DFT results

[PBE0-D3(BJ)//ωB97X-D3(BJ)] gas-phase dissociative electron attachment e⁻ + (SiH2O)3 → H5O3Si3 (SMILES O1[SiH]O[SiH2]O[SiH2]1) + H⁻, parent molecule: cyclotrisiloxane (remark: not checked against measurements): thermochemical threshold at 0 K = 3.23 eV
[rev-vdW-DF2] Ge(100)-(2×1), with one H on each dimer atom, band of the rock of CH3 bonded to N (the 2nd highest in wavenumber of 3 such; one mode per cell) at the reacting site after the step Ge-H* + SiMe3(NMe2) → Ge-NMe2* + SiHMe3, 1.3 nm² cell (remark: the product may have lower forms): band position (harmonic approximation) = 1111 1/cm
[HSE06] diamond cubic silicon, substitutional Cu (CuSi), lowest-energy configuration for each charge state: formation enthalpy change ΔHf of the defect (q = -2, EF = E_VBM) at -1.5% hydrostatic volumetric strain = -31 meV, formation enthalpy change ΔHf of the defect (q = -2, EF = E_VBM) at +1.5% hydrostatic volumetric strain = 26 meV, change in defect formation energy at +1% strain under uniaxial stress along [110] for charge state -2, most favorable orientation, Fermi level at the VBM = -105 meV
[r2SCAN+rVV10] free-standing (001) slab of antipolar orthorhombic (Pbca) Hf0.5Zr0.5O2 with 4 cation layers, pristine surface, alternating planes of hafnium and zirconium, indexed using lattice parameters 10.0, 5.2 and 5.1 Å (remark: this method missed its lab check): expansion (+) or contraction (−) of the 1–2 cation layer spacing relative to bulk (numbering starts at the outermost layer, both faces averaged) = -2.0 %, expansion (+) or contraction (−) of the 2–3 cation layer spacing relative to bulk (numbering starts at the outermost layer, both faces averaged) = 0.3 %
[HSE06] Pt2Mo-type VNi2 (Immm) (remark: not checked against measurements; this method has a lower state, which isn't used): areal ballistic conductance for transport normal to the (111) plane = 1.35 ×10¹⁵ S/m², orientation-averaged ballistic conductance per unit area = 1.13 ×10¹⁵ S/m²
[r2SCAN-D4/SMD//B3LYP-D4 with 12 explicit outer waters] the aqueous equilibrium [TiO(H2O)5]²⁺ + C6H8O7 ⇌ [Ti(C6H7O7)(OH)(H2O)3]²⁺ + 2 H2O, ligand, in any protonation state: citrate (remark: not checked against measurements, and ωB97M-V/SMD's mean absolute error on binding constants is 1.8 log units): log_10 K (25 °C) = 3.1
[r2SCAN] single H substituting for one O in amorphous In–Zn oxide of composition In:Zn = 1:1 (remark: a learned potential made the glass; not checked against measurements; only 9 of 21 sites gave a value; in r2SCAN it would probably ionise first at some sites): standard deviation over sites of the lowest single-hop migration barrier for H moving between metal atoms, charge state +1 = 0.45 eV
[RPBE] lone copper adatom on a pseudomorphic Ag monolayer film on Mo(110) (remark: the same calculation in r2SCAN+rVV10 missed its lab check on metal adatoms; the clean slab's structure differs between functionals; the added element's arrangement is assumed): energy change on adsorbing an isolated atom on the surface (negative if bound) = -2.159 eV
[r2SCAN] tetragonal CuAu (No. 123), glide on (111) with slip vector 1/6[11-2]: magnitude of the slip vector = 1.518 angstrom
[PBEsol ΔSCF on r2SCAN geometries] m-hafnium oxide, C–C complex (CO–CO), charge +2, on the O site with 3 Hf at 2.04 to 2.14 Å, atom: Hf with 5 O at 2.03 to 2.12 Å and 2 C at 2.34 to 2.35 Å, 2.3 Å from the defect (remark: such values missed their lab check, which had only other elements; the frozen core may make Hf's shifts 10 to 20% too large): Hf 4f core-level shift relative to the perfect crystal = 0.50 eV
[r2SCAN on r2SCAN+rVV10 geometries] amorphous Al2O3 with a surface OH density of 7.2 nm⁻², F atom (bonded to C, and to Al of the surface) of intact adsorbed CH3F, surface concentration Γ = 0.90 nm⁻² (remark: one small patch, and a learned potential made the glass; the surface is metastable, as it has a lower form): atoms-in-molecules (AIM) charge on F in the ground state = -0.71 e, final-state Bader charge of F, including the core-hole charge = 0.02 e, number of electrons gained by the adsorbate on core-hole formation from Bader analysis, which overestimates the charge transfer = 0.10
[DD-r2SCAN] 4H-silicon carbide, O–O complex (OC–OC), lowest-energy configuration for each charge state (remark: not checked against measurements): (0/2+) thermodynamic transition level above the valence band edge = 2.52 eV, pressure derivative of the (+2/0) level position above the valence-band maximum = 6 meV/GPa, pressure dependence of the (+2/0) level depth below EC, d(EC − ET)/dP = -3 meV/GPa
[DD-r2SCAN] cubic gallium arsenide, O at an interstitial site (O_{i}), lowest-energy configuration for each charge state: defect relaxation volume in charge state -2 at EF = E_VBM = 7.7 Å3, relaxation volume in charge state -2 with the Fermi level at the conduction band minimum = -28.6 Å3, biaxial strain coefficient of the formation energy ((001) plane, tensile strain positive) in charge state -2, Fermi energy at the valence-band maximum = -41 meV/%, strain derivative of the defect formation energy under uniaxial tension along [110], charge state -2, Fermi level at the VBM = -20 meV/%
[rev-vdW-DF2] α-quartz SiO2(0001) with 9.7 geminal silanols per nm², ordered monolayer of the silanetriol C8H20O3Si (O-H* + R-Si(OH)3 → O-Si(OH)2R* + H2O, R = octyl), 3.25 molecules per nm², 2 per cell (remark: this kind of calculation missed its lab check; such tilts were far too large; the silanes aren't cross-linked): mean polar angle of the tail axes w.r.t. the surface normal = 33.5 °
[a collision-limit estimate on r2SCAN-D4//PBE0-D3(BJ)] the gas-phase reaction Ba(nacnac)2 → Ba(nacnac) + nacnac, nacnac: N,N'-dimethyl-2,4-pentanediiminato (remark: not checked against measurements): log₁₀ of the upper-bound high-pressure-limit rate coefficient in s⁻¹ at 200 °C = -18.4, log₁₀ of the upper-bound high-pressure-limit rate coefficient in s⁻¹ at 300 °C = -11.6, log₁₀ of the upper-bound high-pressure-limit rate coefficient in s⁻¹ at 400 °C = -6.8
[rev-vdW-DF2] surface dissociation step CH3C* + * → CH2C* + H* on Si/Ti-terminated Ti5Si3(0001) (remark: the program warned about an electronic state; the barrier may be too low, as DFT didn't follow the whole path): carbon-hydrogen distance in the activated complex (bond being broken) = 1.75 angstrom, magnitude of the TS imaginary frequency with the slab atoms held fixed = 678 1/cm, q_Bader(ads) at the TS = -1.43 e, ZPE difference between transition state and initial state = -0.16 eV